DFT results

At the Boltzmann equation in PET-MAD, on a structure that the potential relaxed and DFT didn't level, TiGe2O6 [P4_2/mnm] (temperature: 300, grain: 20) shows a share of the lattice thermal conductivity that is tunnelling between modes at 300 K by the Boltzmann equation in a learned potential of 4 %, a share of the heat-carrying phonons' scattering that is by four-phonon collisions at 300 K by the Boltzmann equation in a learned potential of 4 %, a free path beyond which half of the heat is carried at 300 K by the Boltzmann equation in a learned potential of 51.4 nm and a mean lattice thermal conductivity in grains of 20 nm at 300 K by the Boltzmann equation in a learned potential of 7.43 W/(m K). According to Boltzmann equation in PET-MAD, on a structure that the potential relaxed and DFT didn't, CaZnPt2O6 [C2/m] (temperature: 300) has a share of the lattice thermal conductivity that is tunnelling between modes at 300 K by the Boltzmann equation in a learned potential of 3 %, a share of the heat-carrying phonons' scattering that is by four-phonon collisions at 300 K by the Boltzmann equation in a learned potential of 7 % and a free path beyond which half of the heat is carried at 300 K by the Boltzmann equation in a learned potential of 46.2 nm. At the Boltzmann equation in PET-MAD, on a structure that the potential relaxed and DFT didn't level, Cu4TiS4 [P-43m] (temperature: 300) shows a share of the lattice thermal conductivity that is tunnelling between modes at 300 K by the Boltzmann equation in a learned potential of 4 %, a share of the heat-carrying phonons' scattering that is by four-phonon collisions at 300 K by the Boltzmann equation in a learned potential of 22 %, a free path beyond which half of the heat is carried at 300 K by the Boltzmann equation in a learned potential of 81.7 nm, a lattice thermal conductivity along a at 300 K by the Boltzmann equation in a learned potential of 3.59 W/(m K), a lattice thermal conductivity along b at 300 K by the Boltzmann equation in a learned potential of 3.59 W/(m K) and a lattice thermal conductivity along c at 300 K by the Boltzmann equation in a learned potential of 3.59 W/(m K). According to Boltzmann equation in PET-MAD, on a structure that the potential relaxed and DFT didn't, NaLiSiS3 [P2_1/c] (temperature: 300) has a share of the lattice thermal conductivity that is tunnelling between modes at 300 K by the Boltzmann equation in a learned potential of 23 %, a share of the heat-carrying phonons' scattering that is by four-phonon collisions at 300 K by the Boltzmann equation in a learned potential of 16 % and a free path beyond which half of the heat is carried at 300 K by the Boltzmann equation in a learned potential of 9.2 nm. At the Boltzmann equation in PET-MAD, on a structure that the potential relaxed and DFT didn't level, NaCo2AuO4 [P-3m1] (temperature: 300) shows a share of the lattice thermal conductivity that is tunnelling between modes at 300 K by the Boltzmann equation in a learned potential of 0.0 %, a share of the heat-carrying phonons' scattering that is by four-phonon collisions at 300 K by the Boltzmann equation in a learned potential of 5 % and a free path beyond which half of the heat is carried at 300 K by the Boltzmann equation in a learned potential of 56.5 nm. According to Boltzmann equation in PET-MAD, on a structure that the potential relaxed and DFT didn't, matlockite-type BaIF (temperature: 300) has a share of the lattice thermal conductivity that is tunnelling between modes at 300 K by the Boltzmann equation in a learned potential of 8 %, a share of the heat-carrying phonons' scattering that is by four-phonon collisions at 300 K by the Boltzmann equation in a learned potential of 15 % and a free path beyond which half of the heat is carried at 300 K by the Boltzmann equation in a learned potential of 6.6 nm. At the Boltzmann equation in PET-MAD, on a structure that the potential relaxed and DFT didn't level, LiZn2ScS4 [P-3m1] (temperature: 300) shows a share of the lattice thermal conductivity that is tunnelling between modes at 300 K by the Boltzmann equation in a learned potential of 10 %, a share of the heat-carrying phonons' scattering that is by four-phonon collisions at 300 K by the Boltzmann equation in a learned potential of 13 % and a free path beyond which half of the heat is carried at 300 K by the Boltzmann equation in a learned potential of 8.0 nm. At the Boltzmann equation in PET-MAD, on a structure that the potential relaxed and DFT didn't level, MgCdC2O6 [P-1] (temperature: 300) shows a share of the lattice thermal conductivity that is tunnelling between modes at 300 K by the Boltzmann equation in a learned potential of 15 %, a share of the heat-carrying phonons' scattering that is by four-phonon collisions at 300 K by the Boltzmann equation in a learned potential of 8 % and a free path beyond which half of the heat is carried at 300 K by the Boltzmann equation in a learned potential of 20.7 nm.